Simulation summary

At the rev-vdW-DF2 level, As incorporated on the S sublattice (As_S) (next to 3 Bi) in monoclinic Bi3SbS3Te3 in Cm (site fraction 1/9) (remark: doubtful: it includes the strain energy of another functional's geometry) shows an energy of substitution of 1.24 eV.
According to BEEF-vdW, Ga incorporated on the Zn sublattice (Ga_Zn) in tetragonal HfPd9Zn2 in P4/mmm (site fraction 1/4) has an energy of substitution of -0.60 eV.
At the LDA level, Al incorporated on the Si sublattice (Al_Si) in tetragonal LaV2Si2C in P4/mmm (site fraction 1/8) (remark: doubtful: it includes the strain energy of another functional's geometry) shows an energy of substitution of 0.71 eV.
According to PBEsol+D3(BJ), F incorporated on the O sublattice (F_O) in trigonal CdGeTeO6 in P312 (site fraction 1/18) (remark: doubtful: it includes the strain energy of another functional's geometry) has an energy of substitution of 0.19 eV.
At the r2SCAN level, W incorporated on the Sr sublattice (W_Sr) in rock-salt SrO (site fraction 1/16) shows an energy of substitution of 7.12 eV.
According to r2SCAN, Pt substituting for Ti in rhombohedral BaTiO3 in R3m (1 in 9) has an energy of substitution of 8.43 eV.
At the SOGGA level, In incorporated on the Sr sublattice (In_Sr) in orthorhombic Sr2Cu3O5 in Cmmm (site fraction 1/8) (remark: doubtful: it includes the strain energy of another functional's geometry) shows an energy of substitution of 3.29 eV.
At the r²SCAN+D3(BJ) level, Se incorporated on the Te sublattice (Se_Te) (site 3 of 3) in monoclinic ZrTe3 in P21/m (site fraction 1/24) shows an energy of substitution of -0.33 eV.
At the rev-vdW-DF2 level, W incorporated on the Sn sublattice (W_Sn) (site 1 of 2) in rhombohedral SnS2 in R-3m (site fraction 1/12) (remark: doubtful) shows an energy of substitution of -0.35 eV.
At the HSE06 level, Se substituting for Te in TiSnTe4 in I-4 (1 in 32) shows an energy of substitution of -0.51 eV.
According to rSCAN, Pb incorporated on the Y sublattice (Pb_Y) in orthorhombic YAlO3 (site fraction 1/8) (remark: doubtful: it includes the strain energy of another functional's geometry) has an energy of substitution of 7.91 eV.
At the TM level, Cd incorporated on the In sublattice (Cd_In) (site 2 of 4) in monoclinic In4GaAlSb6 in C2 (site fraction 1/12) (remark: doubtful: it includes the strain energy of another functional's geometry) shows an energy of substitution of 0.05 eV.
According to r2SCAN, In substituting for V in VPd3 in Pm-3m (1 in 8) (remark: doubtful) has an energy of substitution of -0.93 eV.
At the r²SCAN+rVV10 level, Pt substituting for Pd (site 3 of 7) in Fe3Pd13 in Amm2 (1 in 26) (remark: doubtful: it includes the strain energy of another functional's geometry) shows an energy of substitution of -0.10 eV.
According to r²SCAN-L, Hg substituting for Au (site 4 of 7) in Au13Cu3 in Amm2 (1 in 26) (remark: doubtful: it includes the strain energy of another functional's geometry) has an energy of substitution of 0.29 eV.
According to HSE06, Ge substituting for In in Li2InAlSe4 in I-42m (1 in 4) (remark: doubtful: it includes the strain energy of another functional's geometry) has an energy of substitution of 1.85 eV.